Calculated properties

[DFT (r2SCAN)] gallium monoarsenide (F-43m, cubic), interstitial Cu atom at the Ga-type core of the Frank partial of vacancy character, partial with b = 1/3⟨111⟩ bounding a (111) stacking fault, ξ ∥ ⟨110⟩, lowest-energy core of those found, 1 defect per 16.0 Å of line length: distance from Cu to its nearest atom (at the core, charge +1) = 2.37 Å, Löwdin charge of Cu (at the core, charge +1) = 0.83 e, distance of its best site from the core's centre (charge +1) = 1.3 Å, excess Voronoi volume of its best site in the clean core (charge +1) = 3.0 %